Calculated properties

According to GGA-PBEsol, a freestanding sheet of BaBrI has an average in-plane Young's modulus of the sheet of 12.15 N/m.